DFT results

crystal  space group  system  functional  remark  result
TiN (100), bare  -  reaction [C5H7O2]* + Mo(MeCp)(CO)2(NO) → [C5H7O2]Mo(MeCp)(CO)(NO)* + CO (Mo(MeCp)(CO)2(NO) = dicarbonyl(methylcyclopentadienyl)(nitrosyl)molybdenum) at a full inhibitor layer of acetylacetone (enol) (bound by Hacac → C5H7O2* + ½ H2; 3.4 per nm²), less one molecule per cell,, lateral cell area: 1.78 nm²  r2SCAN+rVV10  not checked against measurements; other bonds change too  reaction energy to the adsorbed products, relative to the separated reactants 0.93 eV; energy of the separated products relative to the separated reactants 1.06 eV
C2H4 adsorbate on the clean (110) surface of tantalum  -  coverage 0.81 per nm², reacted: split into C2H2 (on Ta) and 2 × H (on Ta), 2 C-H bonds opened  RPBE  the same calculation in r2SCAN+rVV10 missed its lab check; other products may be lower  reactive chemisorption energy, gas-phase reference (negative = exothermic) -3.23 eV
AlCu  C2/m, #12  Si substituting for Al, 4i Wyckoff site of Al, closest atom Cu at a distance of 2.43 Å, unit cell with β = 125°  PBEsol + defect scattering theory  not checked against measurements  Tr(Δρ_0)/(3c) (c → 0) 1.96 μΩ cm per at.%
carbon–manganese neutral-atom pair in isolation  -  lowest electronic state found, classical scattering, repulsive part of the potential, C projectile on a stationary Mn target, lab-frame energy  scalar-relativistic r2SCAN  not checked against measurements  nuclear stopping cross section at 122 eV 64.9 eV Å²; nuclear stopping cross section at 366 eV 115 eV Å²; nuclear stopping cross section at 1219 eV 174 eV Å²; nuclear stopping cross section at 3656 eV 212 eV Å²